Q: What does PBE+D3(BJ) give for a 2D sheet of BiSbTe3 (ε_biax = +1.5% in plane)?
A: The ionization potential is 5.2 eV.

Q: What does r2SCAN give for a 2D sheet of GaSe (+1% uniaxial strain along the shortest lattice vector)?
A: The ionization potential is 6.1 eV.

Task: estimate the r2SCAN result for a 2D sheet of ordered Bi2S0.5Se2.5 (remark: doubtful).
Answer: ionization potential 6.2 eV

Task: estimate the MS2 result for a 2D sheet of Bi2Te2Se (ε_biax = +2% in plane) (remark: doubtful).
Answer: ionization potential 6.2 eV

Q: What does SCAN give for a 2D sheet of GaS (+0.8% uniaxial strain along the shortest lattice vector)?
A: The ionization potential is 6.5 eV.

Q: What does PBE0@PBE give for a 2D sheet of BiInSeTe2?
A: The ionization potential is 6.0 eV.

Task: estimate the HSE06 result for a sheet of SbInSe2Te (remark: doubtful).
Answer: ionization potential 5.0 eV

Task: estimate the PBE result for a 2D sheet of WTiMoS6 (uniaxial strain ε_yy = +0.5%, y in-plane and ⊥ shortest lattice vector).
Answer: ionization potential 6.1 eV

Task: estimate the PBE result for a 2D sheet of WTeS.
Answer: ionization potential 4.9 eV

Task: estimate the HSE06 result for a sheet of Sb4S3Se3 (remark: doubtful).
Answer: ionization potential 6.0 eV

Task: estimate the HSE06@PBE result for a 2D sheet of ordered W0.5Mo0.5STe (ε_biax = +1.2% in plane).
Answer: ionization potential 5.2 eV

Q: What does MS2 give for a 2D sheet of ordered AsBrCl0.5I1.5 (remark: doubtful)?
A: The ionization potential is 6.6 eV.

Task: estimate the r²SCAN+D3(BJ) result for a 2D sheet of Cd2ZnCl6.
Answer: ionization potential 8.1 eV

Task: estimate the r²SCAN+rVV10 result for a 2D sheet of BiSb3Se2Te4.
Answer: ionization potential 5.1 eV

Q: What does PBE give for a 2D sheet of Bi2Te3?
A: The ionization potential is 5.3 eV.

Task: estimate the HSE06@PBE result for a sheet of BiInS3.
Answer: ionization potential 7.1 eV